Calculated properties

[r2SCAN+rVV10] C30H34 (P-1): electron effective mass m* = 2.70 m₀
[DFT (r2SCAN)] Li₄Ca₃Ge₂N₆ (C2/m, No. 12): electron effective mass m* = 0.79 m₀
[DFT (r2SCAN)] Ca₃Zn₂Ge₂ (C2/m, No. 12): average QTAIM atomic volume of Ca = 14.9 Å^3, average QTAIM atomic volume of Zn = 23.7 Å^3, average QTAIM atomic volume of Ge = 35.3 Å^3
[DFT (r2SCAN)] PdCu₂Au₆ (C2/m, No. 12): ⟨q_Bader⟩(Pd) = 0.08 e, ⟨q_Bader⟩(Cu) = 0.39 e, ⟨q_Bader⟩(Au) = -0.14 e
[DFT (r2SCAN)] LaAg₂ (P6/mmm, No. 191): D(E_F) = 0.77 per eV per atom
[DFT (r2SCAN)] Ba₂PdCrO₆ (P3̄m1, No. 164): mean Cr spin magnetic moment including the spin polarization it induces = 2 μ_B
[DFT (r2SCAN)] CaHf(SO₄)₃ (R3c, No. 161): average QTAIM atomic volume of Ca = 12.2 Å^3, average QTAIM atomic volume of Hf = 10.1 Å^3, average QTAIM atomic volume of S = 3.4 Å^3, average QTAIM atomic volume of O = 17.0 Å^3
[DFT (r2SCAN)] RbCuO (I4/mmm, No. 139): electron density-of-states effective mass = 0.68 m₀, effective density of states at the conduction band edge at 300 K = 1.4e+19 cm^-3, energy distance from the lowest conduction band to the next = 0.58 eV, effective mass (holes) = 8.2 m₀, DOS effective mass m*_DOS (holes) = 13 m₀, valence-band effective DOS at 300 K = 1.2e+21 cm^-3